DFT results

RPBE predicts that an ordered substitutional alloy with Y occupying 1/4 of the Al sites in aluminum nitride (AlN) (P63mc) (WZ structure, P3m1 Al3YN4 cell, charge state q = 0, Y substituted on whole (0001) planes, tension ∥ [0001], other σ_ij = 0) (remark: not checked against measurements; the cell distorts with no load, and only one orientation of that was followed; a plane has slipped, so the cell is no longer wurtzite; earlier instabilities weren't tested) has a Δσ_ideal/σ_ideal(pure host) of -22.3 %.
RPBE gives an ordered substitutional alloy with Pd occupying 1/16 of the Cu sites in Cu (Fm-3m) (neutral Cu15Pd cell with Im-3m symmetry, [110] tension, lateral contraction and shears free to relax) (remark: not checked against measurements; earlier instabilities weren't tested; too small to tell from the k-mesh's error) a Δσ_ideal/σ_ideal(pure host) of -1.2 %.